Simulation summary

hybrid DFT (HSE06) gives CdBeSe<sub>2</sub> (space group Pna2<sub>1</sub>) a calculated band gap of 2.83 eV.
DFT (r2SCAN) gives AgGaSiO5 (space group P1) a formation energy of -1.76 eV/atom.
r2SCAN+U gives NiFe3O5F (space group C2) a formation energy of -1.73 eV/atom.
DFT (r2SCAN) gives Ti<sub>6</sub>MnGe (space group F4<sub>1</sub>32) a largest atomic moment of 3.06 μB, a magnetisation of 0.00 T, a size of the spin polarisation at Fermi level of 0.00 % and a lead of parallel spins over the best other order of -8 meV per magnetic atom.
DFT (r2SCAN) gives Gd<sub>2</sub>TaO<sub>5</sub> (space group Cm) a density of 8.53 g/cm³, an energy above competing phases of 92 meV/atom and a cohesive energy of 7.21 eV/atom.
DFT (r2SCAN) gives Pd<sub>13</sub>S<sub>2</sub> (space group P-1) a bulk modulus of 148 GPa.
r2SCAN+rVV10 predicts that SiAs<sub>2</sub>S<sub>5</sub> (space group P2/c) has a calculated least direct gap of 2.69 eV.
DFT (r2SCAN) gives Cu3AsS4 (space group I-42m) a formation energy of -0.29 eV/atom. Measurements on Cu3AsS4 (enargite, Pmn21) find a formation enthalpy of -0.2319 eV/atom (298.15 K).
DFT (r2SCAN) gives V3C2 (space group C2/m) a volume of 10.3 Å³/atom.
hybrid DFT (HSE06) gives AlF<sub>3</sub> (space group P4<sub>2</sub>/mnm) a calculated least direct gap of 10.31 eV. As measured, AlF3 (R-3c) has a band gap of 11.0 eV (approximate value).
DFT (r2SCAN) gives Mn<sub>2</sub>Pd<sub>4</sub>As (space group P-4m2) a largest atomic moment of 4.07 μB, a magnetisation of 0.00 T, a size of the spin polarisation at Fermi level of 0.00 % and a lead of parallel spins over the best other order of -9 meV per magnetic atom.
DFT (r2SCAN) predicts that WReC<sub>2</sub> (space group R-3m) has a net magnetic moment of 0.00 μB/atom.